Calculated properties

monoclinic Si6C5Ge in No. 6, nitrogen dopant on a carbon site (site 3 of 5), substituted fraction x = 1/10; DFT-LDA; DOS within ~0.4 eV of EF: 0.121 states/eV per atom
cubic Ni3Si in No. 221; HSE03; DOS within ~0.4 eV of EF: 0.453 states/eV per atom
Pt2NiCuAl6 in P3m1, (11-20) surface, 4.1 Å film; HSE; work function Φ: 4.67 eV
tetragonal CuIn4 in No. 125, (001) surface, 17.3 Å slab; HSE (remark: doubtful: it includes the strain energy of another functional's geometry); surface energy: 0.47 J m-2
tetragonal YIr2P2 in No. 129, (100) surface, 6.1 Å slab; r²SCAN; mean nearest-neighbour distance: 2.458 Å; distance between the top and bottom atomic planes of the slab: 4.550 Å; shortest interatomic distance d_min: 2.285 Å
rhombohedral Na5H4F in No. 166, neutral hydrogen self-interstitial, 30-atom supercell; r²SCAN; total magnetization of the cell: 1 Bohr magnetons; maximum site-projected spin moment: 0.054 Bohr magnetons
tetragonal Sc2Pt4ZnSi3 in No. 115, neutral platinum self-interstitial, relative to the pure elements, supercell of 30 atoms; GGA-PBEsol; E_form: 0.33 eV
rhombohedral La2Ru3Co in No. 166; WC; DOS within ~0.4 eV of EF: 1.353 states/eV per atom; spin polarization near the Fermi level: -24.79 %; maximum site-projected spin moment: 0.862 Bohr magnetons
Fe2Co3Ni4 in C2/m, (001) surface, 10.5 Å film; r2SCAN+rVV10; work function Φ: 4.73 eV
HfPd3 in Pm-3m, Ti substituting for Hf, 1 in 8; rMS-RPBEl (remark: doubtful: it includes the strain energy of another functional's geometry); substitution energy: 0.84 eV
monoclinic MgZn2Al3Sb3Te3 in No. 8; GGA-PBEsol; atomic volume: 29.5 Å^3/atom
monoclinic ordered AgBS0.5Se1.5 in No. 5, (100) surface, 13.5 Å slab; PBEsol+D3(BJ); ionization potential (IP): 5.66 eV
monoclinic ordered BeHg0.5Zn1.5Te3 in No. 8, neutral tellurium vacancy (site 1 of 6), relative to the pure elements, supercell of 36 atoms; GGA-PBEsol; E_form: 3.18 eV
NbFeNiGa in I-4m2, (100) surface, 3.8 Å film; r²SCAN; surface energy: 2.23 J m-2
orthorhombic WNiSi in No. 62, (001) surface, 10.4 Å slab; SevenNet-l3i5 (machine-learned potential); surface energy: 2.41 J m-2
Ca8Mg2In in Imm2, (010) surface, 8.8 Å film; r²SCAN; work function Φ: 2.87 eV
Ru4Co4Au in I4/mmm; GGA-PBEsol; DOS within ~0.4 eV of EF: 1.345 states/eV per atom; ΔE_mix vs. I4/mmm Ru4Au5 and I4/mmm Ru4Co5: 37.83 meV/atom
tetragonal BaIr4Ge6 in No. 121, (001) surface, 4.5 Å slab; HSE12; calculated band gap: 0.00 eV
tetragonal Sn2HgS3 in No. 139, (100) surface, 8.1 Å slab; r2SCAN+SOC; ionization potential (IP): 5.07 eV
monoclinic W2O3Br4 in No. 12; TM; calculated band gap: 0.00 eV
tetragonal TiNb3C2N2 in No. 139, (100) surface, 8.8 Å slab; HSE; DOS within ~0.2 eV of EF: 0.394 states/eV per atom
orthorhombic ordered Ga0.25Al0.75P0.75As0.25 in No. 38, neutral gallium-on-aluminum antisite (next to 1 As and 3 P), 32-atom supercell; mTASK; calculated max. energy gap near EF: 2.392 eV; calculated HOMO-LUMO gap: 2.392 eV
ilmenite-type LiNbO3 in R-3, Y substituting for Nb, 1 in 8; DD-r2SCANH; calculated max. energy gap near EF: 6.191 eV; calculated HOMO-LUMO gap: 6.191 eV [experimental value: undoped LiNbO3 (R3c): optical gap 3.8 eV (single crystal, approximate, absorption edge at 330 nm)]
monoclinic Co3C2Se2O10 in No. 12, iron dopant on a cobalt site (site 1 of 2), substituted fraction x = 1/6; r2SCAN+rVV10; total magnetization of the cell: 19 Bohr magnetons; maximum site-projected spin moment: 3.531 Bohr magnetons